First-principles data

a free-standing (100) film of 3 cation layers cut from body-centred tetragonal (P42/mnm) AlN, indexed on a 5.3 × 5.3 × 3.1 Å cell, bare by LDA on r2SCAN+rVV10 geometries (remark: not checked against measurements) -> γ_surf (mean of both faces) 1.73 J/m2, energy above the bulk wurtzite phase (P63mc) 669.8 meV per cation, energy of the crystal that it was cut from relative to the bulk wurtzite (P63mc) phase 81.2 meV per cation, abs(E_vac(top face) − E_vac(bottom face)) 0.00 eV
dicopper oxide (Pn-3m), silicon at the oxygen position by r2SCAN with HSE06 band edges (remark: spin-orbit coupling matters here, and is left out; a charge may not be stable; the carriers probably lie mostly on the host's atoms) -> (-/0) defect level above the top of the valence band 1.55 eV, (-/0) defect level below the bottom of the conduction band 0.48 eV, (2-/-) defect level above the top of the valence band 1.79 eV, (2-/-) defect level below the bottom of the conduction band 0.24 eV
free-standing (100) slab of polar orthorhombic (Pca21) ZrO2 with 4 cation layers, bulk P along [001], 2 surface oxygen per face per 26 Å² cell replaced, each by 2 fluorine atoms by HSE06 on r2SCAN+rVV10 geometries (remark: this method missed its lab check; the k-mesh can miss a band edge) -> bulk-referenced ionization potential (average of the two surfaces) 10.27 eV
gaseous MoFCl3⁻, quartet, anion of: trichlorofluoromolybdenum by ωB97X-D3(BJ) -> lowest Hirshfeld spin population (Nα − Nβ) on one Cl atom 0.11, highest Hirshfeld atomic spin density on any Cl atom 0.14
H2PO4⁻-assisted hydrolysis of the Si–N bond in Si(NHSiH3)2(NH2)-NH2 (a silicon nitride cluster model) in aqueous solution, 3 added explicit waters, c(etchant) = 1 mol/L, along the associative path by ωB97M-V/C-PCM//B3LYP-D4 (remark: this method missed its lab check) -> G_rel of the reactant complex (RC) at 25 °C, with the infinitely separated reactants set to zero 39.5 kJ/mol, ΔG‡(TS1) vs. separated reactants (Si–O formation, 25 °C) 45.4 kJ/mol, ΔG(INT1, adduct) at 25 °C relative to separated reactants 2.7 kJ/mol, TS2 free energy referenced to the free reactants (H-transfer step, T = 25 °C) 33.3 kJ/mol, Gibbs free energy of the second intermediate (adduct) relative to the separated reactants at 25 °C -4.5 kJ/mol, relative Gibbs energy of the third transition state (Si-O bond formation, 25 °C, separated reactants = 0) 34.0 kJ/mol
loss of H⁺ from C6H6O2 to give C6H5O2⁻ in water, ligand, in any protonation state: catecholate by ωB97M-V/SMD//B3LYP-D4 with no outer waters and a literature proton hydration energy (remark: this method missed its lab check; the method's mean absolute error on like measurements is 3.0 log units) -> pKa (25 °C) 11.6, standard reaction free energy ΔG° at 25 °C 66.2 kJ/mol
isolated neutral Mn–Os diatomic system, lowest electronic state located, positive if the negative end points away from Os by scalar-relativistic r2SCAN -> dipole moment at a separation of 0.7 Å -1.33 D, dipole moment at a separation of 0.8 Å -1.14 D, dipole moment at a separation of 0.9 Å -1.07 D, dipole moment at a separation of 1 Å -0.98 D, dipole moment at a separation of 1.1 Å -0.09 D, dipole moment at a separation of 1.2 Å -0.16 D
organosilica glass (SiCOH) with Si:CH3 = 3:2 (model composition Si27C18O45H54), one H2 molecule by r2SCAN on r2SCAN+rVV10 geometries (remark: not checked against measurements; the glass is a bond-switching model) -> median over 5 cells of the minimum solution energy (relative to the free gas, negative if bound) -0.03 eV
N vacancy near the Si3N4/polar-GaN interfaces, 3.3 Å inside GaN from its N-polar (000-1) interface with Si3N4 (interface 2), bonded to 4 Ga by HSE06 (remark: one site in one model) -> net spin moment, q = -1 0.00 μ_B, smallest Ga-Ga interatomic distance across the vacant site (charge state -1) 2.76 Å
InGaZnO4 (amorphous, quench rate = 3 K/ps), O atom (bonded to 2 In and 1 Zn at 1.94 to 2.10 Å) (the higher in coupling of 2 such), quenched structure 3, no defects by LAK on r2SCAN geometries (remark: such values missed their lab check; a learned potential made the glass) -> nuclear quadrupole coupling constant C_Q of ¹⁷O 5.45 MHz
perovskite phase of SrTiO3, (111) layer biaxially strained by -2%, P-1 space group, pseudocubic axes a, b, c sorted from shortest to longest by LDA (remark: the same calculation in PBEsol on the r2SCAN+rVV10 structure missed its lab check) -> optical relative permittivity parallel to a 6.30, ε∞ along b 6.32, optical permittivity ε∞ along c 6.30
4H-SiC(000-1):H, reaction SiCl2(g) + H* → SiHCl2* (insertion in a surface bond) at a surface C atom, cell cross-section 0.98 nm² parallel to the surface by transition-state theory on HSE06-D3(BJ)//r2SCAN+rVV10 with a CCSD(T) cluster correction (remark: not checked against measurements) -> log10(rate/s⁻¹) per free site from the gas at 1 Torr, 1100 °C -3.4, log10(rate/s⁻¹) per free site from the gas at 1 Torr, 1350 °C -2.4, log10(rate/s⁻¹) per free site from the gas at 1 Torr, 1600 °C -1.7, log10 of the rate coefficient in s⁻¹ for crossing the barrier out of the adsorbed state at 1100 °C 5.3, log10 of the rate coefficient in s⁻¹ for crossing the barrier out of the adsorbed state at 1350 °C 6.4
amorphous SiO2 with a surface OH density of 4.1 nm⁻², band of the scissor of CH2 bonded to C and N (mixed with the antisymmetric deformation of CH3 bonded to N; antisymmetric deformation of CH3 bonded to C; the lower in wavenumber of 2 such; one mode per cell) at the reacting site after the step O-H* + Hf(NEtMe)4 → O-Hf(NEtMe)3* + HNEtMe, cell covering 1.5 square nanometres by r2SCAN+rVV10 (remark: not checked against measurements; one small patch, and a learned potential made the glass; the product may have lower forms) -> infrared intensity I⊥ (per cell, field perpendicular to the surface plane) 1.8 km/mol
the reaction cyclo[C(C(C)(CH2))CH(O)CHC(C)CHCH]* + O* → cyclo[C(C(C)(CH2))CH(O)CC(C)CHCH]* + OH* on Ru(0001) by harmonic transition-state theory on r2SCAN+rVV10//rev-vdW-DF2 (remark: the same calculation in rev-vdW-DF2 missed its lab check on barriers) -> log10 k_fwd (s⁻¹ per site, unit coverages) at 200 °C -10.3, log10 k_fwd (s⁻¹ per site, unit coverages) at 300 °C -6.1, log10 k_fwd (s⁻¹ per site, unit coverages) at 400 °C -3.1, log10 of the backward rate constant in site⁻¹ s⁻¹ at 300 °C and unit coverages 7.4
LuOs2Si2 (I4/mmm), r2SCAN-optimized geometry by LAK + Boltzmann transport with a constant mean free path (remark: the same calculation in r2SCAN missed its lab check) -> nH(295 K) from the magnitude of the mean Hall coefficient 3.16 ×10²² cm⁻³, Hall-effect mobility at 295 K per nm of carrier mean free path 1.67 cm² V⁻¹ s⁻¹
amorphous In-Ga-Zn oxide (In:Ga:Zn = 1:3:2), O atom (bonded to 2 Ga and 2 Zn; 3.59 Å from the defect) at an O vacancy (charge +2; the missing O was bonded to 1 In and 3 Ga; nearest metals Ga at 2.2 Å, In at 2.3 Å, Ga at 2.5 Å, Ga at 2.6 Å and Ga at 3.0 Å) by r2SCAN (remark: such values missed their lab check; a learned potential made the glass) -> nuclear quadrupole coupling constant C_Q of ¹⁷O 3.72 MHz, quadrupole asymmetry parameter η 0.15
amorphous In-Ga-Zn oxide (In:Ga:Zn = 1:3:6), O atom (neighbours Ga at 1.81 Å (which has 3 O), Zn at 1.87 Å (4 O), Zn at 1.91 Å (4 O); 2.89 Å from the defect) at an O vacancy (charge +1; the missing O was bonded to 2 Ga and 2 Zn; nearest metals Ga at 1.8 Å, Zn at 2.2 Å, Zn at 2.4 Å, Ga at 3.0 Å and Zn at 3.1 Å) by HSE06 on r2SCAN geometries (remark: a learned potential made the glass; it may ionize in a larger cell; this form is never the stable one in HSE06) -> s-orbital spin population in the atom's PAW sphere 0.008 electrons, p spin population ρp inside the atom's PAW sphere 0.038 electrons
the aqueous reaction H2O + Ga(OH)2(OGaF(OH)(H2O))(H2O) → GaF(OH)2(H2O) + Ga(OH)3(H2O), undissociated molecules at 1 mol/L in pure water, no explicit solvent by LC-ωPBE-D3(BJ)/SMD//B3LYP-D4 (remark: checked against only a few measurements) -> ΔrG(25 °C) 37.8 kJ/mol
OH⁻-induced splitting of Si(NH2)3-N(CH3)SiH3 (SiCN model cluster) at its Si–N bond under aqueous conditions, 3 added explicit waters, c(etchant) = 1 mol/L, along the associative path by ωB97M-V/SMD//B3LYP-D4 (remark: this method missed its lab check) -> G_rel of the reactant complex (RC) at 25 °C, with the infinitely separated reactants set to zero 29.4 kJ/mol, ΔG‡(TS1) vs. separated reactants (Si–O formation, 25 °C) 64.4 kJ/mol, ΔG(INT1, adduct) at 25 °C relative to separated reactants 43.3 kJ/mol, TS2 free energy referenced to the free reactants (H-transfer step, T = 25 °C) 48.5 kJ/mol, Gibbs free energy of the second intermediate (adduct) relative to the separated reactants at 25 °C 11.2 kJ/mol, Gibbs free energy of the third intermediate (adduct) relative to the separated reactants at 25 °C 59.6 kJ/mol
Hdmap adsorbed on Ni-terminated δ-Ni2Si(100) (axes b < a < c), Hdmap: 1-dimethylamino-2-propanol by r2SCAN+rVV10//rev-vdW-DF2 (remark: the same calculation in rev-vdW-DF2 missed its lab check on binding energies) -> harmonic Gibbs free energy of adsorption at 10 Pa and 200 °C -0.62 eV, harmonic Gibbs free energy of adsorption at 10 Pa and 300 °C -0.33 eV, harmonic Gibbs free energy of adsorption at 10 Pa and 400 °C -0.04 eV
adsorbate-free GaAs(110), reaction AsH3(g) → AsH2* + H* (dissociative adsorption; AsH2 goes to the Ga atom and H to the As atom) at two bonded surface atoms (bare Ga and bare As), cell cross-section 1.35 nm² parallel to the surface by ωB97M-V//r2SCAN+rVV10 (remark: not checked against measurements) -> E_ads before reaction (negative = bound) -0.67 eV, energy change on going from the separated reactants to the product -0.73 eV
gas-phase dissociative electron attachment e⁻ + MoCp(CO)2(NO) → Mo(CO)2(NO) + Cp⁻ by r2SCAN-D4//ωB97X-D3(BJ) (remark: not checked against measurements; the double hybrid and the other functionals disagree) -> thermodynamic threshold (T = 0 K) 3.13 eV
amorphous In-Zn oxide (In:Zn = 1:5), In atom (bonded to 5 O at 2.09 to 2.22 Å), defect-free, quenched sample 2 by LAK on r2SCAN geometries (remark: such values missed their lab check, which had only other elements; a learned potential made the glass) -> quadrupole coupling constant C_Q of ¹¹⁵In 126 MHz
the gas-phase reaction Ru(CO)4(PMe3) → Ru(CO)4 + PMe3 by a collision-limit estimate on r2SCAN-D4//PBE0-D3(BJ) (remark: not checked against measurements) -> log10 of an upper bound on the high-pressure rate constant in s⁻¹ at 200 °C -2.5, log10 of an upper bound on the high-pressure rate constant in s⁻¹ at 300 °C 1.4, log10 of an upper bound on the high-pressure rate constant in s⁻¹ at 400 °C 4.1